DFT results

| Formula | Space group | Case | Theory | Remark | Result |
|---|---|---|---|---|---|
| 2H-WSe$_2$ | - | point defect Ta$_{W}$, +0.8% equibiaxial strain parallel to (0001), Ta doping level 25% | GGA-PBEsol | doubtful | total spin moment per cell 0.212 μB; largest single-site spin moment (m$_{max}$) 0.171 μB |
| Rb$_2$KAlF$_6$ | Fm$\bar{3}$m | point defect Hg$_{K}$, substitution level 1/4 | DFT-LDA | - | total spin moment per cell 1 μB; largest single-site spin moment (m$_{max}$) 0.481 μB |
| InGaAl2N4 | Pm | C substituting for N (next to 3 Al and 1 Ga), 6.25% C | GGA-PBE | - | total spin moment per cell 1 μB; largest single-site spin moment (m$_{max}$) 0.330 μB |
| Ga5AlAs6 | R3 | neutral Al vacancy, 48-atom cell | HSE06+D3(BJ) | doubtful | total spin moment per cell 1 μB |
| SnGeO$_4$ | Pmn2$_1$ | point defect Al$_{Ge}$, substitution level 1/4 | DFT-LDA | doubtful | total spin moment per cell 0.113 μB; largest single-site spin moment (m$_{max}$) 0.022 μB |
| In$_2$Ga$_2$Se$_3$Te | P3m1 | point defect Ge$_{Ga}$ (site 1 of 2), doped with 12.5% germanium, biaxially strained by -3% in the ordered crystal's own (0001) plane | r2SCAN meta-GGA | doubtful: the moment doesn't fit the electron count, so bands are partly filled on this k-mesh | total spin moment per cell 0.567 μB; largest single-site spin moment (m$_{max}$) 0.084 μB |
| Ba$_2$FeTaO$_6$ | P4/mmm | point defect H$_{O}$ (next to 2 Fe), 4.17% H doping | DFT-LDA | doubtful | total spin moment per cell 11.92 μB; largest single-site spin moment (m$_{max}$) 3.054 μB |
| Na4Li2MnCl8 | I4/mmm | S substituting for Cl (next to 2 Li and 4 Na), 1 in 16 | GGA-PBE | doubtful: the moment doesn't fit the electron count, so bands are partly filled on this k-mesh | total spin moment per cell 9.843 μB; largest single-site spin moment (m$_{max}$) 4.122 μB |